Simulation summary

Compound, Space group, Case, Method, Remark, Result
Ag3SiTe4, "I-42m, no. 121", -, DFT (PBEsol), -, elastic stiffness coefficient c33 62.14 GPa; elastic stiffness coefficient c44 15.82 GPa; Poisson's ratio (Voigt–Reuss–Hill average) 0.403; polycrystalline P-wave velocity 3.296 km s⁻¹; transverse wave speed c_T in a polycrystalline solid 1.328 km s⁻¹; Debye temperature Θ_D from the average sound velocity 145.0 K
LaYAgZn(110) slab, "P4mm, no. 99", 10.2 Å thick film, HISS+SOC, doubtful: it includes the strain energy of another functional's geometry, specific surface energy 0.96 J/m^2
GdAu2In, Fm-3m, "(110) surface, 7.3 Å film", hybrid DFT (HSE06), -, DOS near E_F (about ±0.2 eV) 0.432 states/eV per atom; spin polarization near E_F -14.37 %; maximum spin magnetic moment on a single atom 7.162 μ_B
Hf3Zr6Ti3Fe2Se4, "P31m, no. 157", -, PET-OMat-S (machine-learned potential), -, Debye temperature Θ_D from the average sound velocity 332.2 K
RuPt(110) slab, "P4/nmm, no. 129", 7.6 Å thick film, MACE-MPA-0 (machine-learned potential), -, specific surface energy 2.48 J/m^2
K2CdSiTe4, -, "(100)-oriented film, film thickness ~13 Å, plane indexed on the ordered lattice, S replacing the outermost Te atoms", HSE12s, -, EA 3.25 eV
Sr3Mg2Au3Sn(110) slab, "Amm2, no. 38", 8.2 Å thick film, r2SCAN+D3(BJ)+SOC, -, work function Φ 2.88 eV
Hf3TiN4Se2, "Cm, no. 8", -, PET-OMat-S (machine-learned potential), -, B_0 145 GPa
Ti3TaC2N2, "R-3m, no. 166", "neutral Va_Ta, 32-atom host supercell, chemical potentials taken from the elemental phases", DFT (PBEsol), -, E_form 6.03 eV
In7As5Sb2, Cm, "neutral In vacancy (site 4 of 7), 42-atom cell, from the pure elements", SevenNet-0 (machine-learned potential), -, E_form 1.43 eV
LiSrP, "P-6m2, no. 187", -, DFT (PBEsol), -, computed E_g 0.77 eV
Ca3AlO, "Pm-3m, no. 221", "Fe_Al, 25% Fe-doped", DFT (LDA), -, DOS near E_F (about ±0.4 eV) 0.782 states/eV per atom; spin polarization near E_F -31.90 %; net spin magnetization integrated over the cell 2.515 μ_B; maximum spin magnetic moment on a single atom 2.689 μ_B